Formula, Space group, Case, Method, Remark, Work function [eV], expt.
Ta5Pd (110) surface, P4/mmm, t_film = 9.3 Å, GGA-PBEsol, -, 4.7, -
Pt2Te (10-11) surface, P6_3/mmc, t_film = 12.6 Å, r2SCAN meta-GGA, -, 5.0, -
FeRh2Pt (100) surface, I-4m2, t_film = 7.6 Å, vdW-DF-C09, -, 4.9, -
Zr2S, P-3m1, "(11-20) surface, 7.0 Å film", r²SCAN+SOC, -, 3.3, -
ZrRhCuSi2, I-4m2, "(100) surface, 7.5 Å film", HSE06 hybrid DFT, -, 4.4, -
Au2Ag3, Fdd2, "(100) surface, 9.7 Å film", GGA-PBEsol, -, 4.9, -
Cs2ZnSi (010) surface, Cmcm, t_film = 19.4 Å, HSE12s, -, 2.1, -
Hf4NiGe4 (110) surface, C2/m, t_film = 10.4 Å, GGA-PBEsol, -, 4.5, -
TiRhZn, P-3m1, "(11-20) surface, 8.7 Å film", HSE06 hybrid DFT, -, 4.2, -
Mg3Sc3Pd2Au, -, "thin film exposing the (10-10) face, about 12 Å thick, orientation given in the ordered crystal's axes, with indium in place of the outermost magnesium", r2SCAN meta-GGA, -, 3.7, -
Sc2RuPd, P4/mmm, "(110) surface, 4.6 Å film", r²SCAN+SOC, -, 3.8, -
CuGeSiP3 (010) surface, Cm, t_film = 5.6 Å, HSE06 hybrid DFT, -, 5.5, -
Sr5Mg, -, "thin film exposing the (10-10) face, ~12 Å thick ({11-20} of the parent hexagonal lattice)", r2SCAN meta-GGA, -, 2.6, -
Y2AuSi2, P4/mbm, "(100) surface, 6.8 Å film", BLYP, -, 2.9, -
ZrTaAg (100) surface, P4/nmm, t_film = 5.1 Å, GGA-PBEsol, -, 3.7, -
LaY3In2 (110) surface, Pmc2_1, t_film = 9.3 Å, r2SCAN meta-GGA, -, 3.5, -
YScCu, -, "thin film exposing the (110) face, about 12 Å thick, orientation given in the ordered crystal's axes, with zinc in place of the outermost copper", GGA-PBEsol, -, 3.3, -
V2Pd5, C2/c, "(001) surface, 3.5 Å film", r2SCAN meta-GGA, -, 4.1, -
LaPdAg2In4 (10-10) surface, R-3m, t_film = 4.0 Å, AM05, -, 3.5, -
Co3Ga2Al2 (0001) surface, R-3m, t_film = 12.8 Å, GGA-PBEsol, -, 4.8, -
TiAu2Al, P4/mmm, "(110) surface, 8.6 Å film", DFT-LDA, -, 4.6, -
Zr3Ru2NiGa3 (10-10) surface, P-62m, t_film = 12.3 Å, GGA-PBEsol, -, 4.1, -
W5RuIr4 (101) surface, P4/mmm, t_film = 10.9 Å, r²SCAN+D3(BJ)-ATM+SOC, -, 4.6, -
ordered W0.25Mo0.75Ru (11-20) surface, P-6m2, t_film = 5.5 Å, r²SCAN+SOC, -, 4.4, -
Ta3Ga2N, P4132, "(001) surface, 7.0 Å film", GGA-PBEsol, -, 4.1, -
β-W (311) surface, -, t_film = 4.4 Å, GGA-PBEsol, -, 4.4, "W (Im-3m): work function 4.53 eV ((311) face, photoelectric)"
Mg2ZrTi, P4mm, "(110) surface, 6.3 Å film", WC, -, 3.5, -
La2IrPd (110) surface, Fm-3m, t_film = 10.1 Å, SOGGA, -, 2.7, -
Sr2Ag2In (100) surface, C2/c, t_film = 20.5 Å, r2SCAN meta-GGA, -, 2.4, -
Pt3Pd2Zn4 (0001) surface, P-3m1, t_film = 8.0 Å, GGA-PBEsol, -, 5.1, -
MoVS3Se, Cm, "isolated sheet, 1 monolayer", HSE06+D3(BJ), doubtful, 6.1, -
FePd3, R-3m, "(11-20) surface, 6.8 Å film", GGA-PBEsol, -, 4.6, -